First-principles data

| crystal | case | theory | remark | result |
|---|---|---|---|---|
| Mg at the coincidence interface of Ru(0001) with Si-terminated 3C-SiC(111) | one solute atom per 0.76 nm², matched at 4:3 surface cells, rotated by 30°, SiC strained by 1.4% and 1.4% | DFT (r2SCAN) | not checked against measurements; an idealized interface, with no sites tried inside the SiC; includes a transfer of charge that parted faces wouldn't have | solute free-surface segregation energy, SiC fracture surface vs bulk Ru substitutional site (negative if favourable) -1.68 eV |
| Nb at the coincidence interface of Ru(0001) with β-Si₃N₄(0001) | areal solute density 1/1.58 nm⁻², commensurate 25:3 surface cells, θ = 30°, ε(Si₃N₄) = 2.6%, 2.6% | DFT (r2SCAN) | not checked against measurements; an idealized interface, with no sites tried inside the Si3N4; the fracture surfaces are metastable; includes a transfer of charge that parted faces wouldn't have | solute free-surface segregation energy, Si₃N₄ fracture surface vs bulk Ru substitutional site (negative if favourable) 0.46 eV |
| Sn segregating to the (213̄1) twin boundary of hexagonal close-packed Ru | one impurity atom per 0.93 nm² | DFT (r2SCAN) | not checked against measurements; the host has moments that may be an artifact | E(solute at its most stable site on either fracture surface) − E(solute on a substitutional site in bulk Ru) -3.10 eV |
| Cl at the Ru(0001)/Ta-terminated WC-type TaN(0001) coincidence interface | areal solute density 1/1.01 nm⁻², commensurate 16:13 surface cells, θ = 13.9°, ε(TaN) = 2.2%, 2.2% | DFT (r2SCAN) | not checked against measurements; an idealized interface, with no sites tried inside the TaN; the host has moments that may be an artifact; the conductor would break within itself first | ΔE_seg^s, bulk Ru substitutional site → Ru fracture surface (negative if segregation is favored) -6.40 eV |